DFT results

clean Si(001)-(2×1) surface, band of the antisymmetric C-H stretch of CH3 bonded to Si (2 modes per cell) at the reacting site after the step SiH3CH3(g) → SiH2CH3* + H* (at neighbouring atoms of two dimers in one row (bare Si and bare Ge)), A_cell = 2.4 nm² by rev-vdW-DF2 (remark: the product may have lower forms) -> mean bond distance of the stretching bonds 1.103 angstrom
NH2/NH-terminated β-Si3N4(0001) (6.0 NH2 nm⁻², 6.0 NH nm⁻²), band of the symmetric N-H stretch of NH2 bonded to Si (one mode per cell) at the reacting site before the step N-MoF5* + NH3 → N-MoF4(NH2)* + HF (earlier: MoF6 binds at N-H and loses F as HF; one surface proton had also moved), A_cell = 1.5 nm² by r²SCAN+rVV10 -> mean bond distance of the stretching bonds 1.012 angstrom, k_∥ (Cartesian, interatomic, along the bond) 41.8 eV/Å²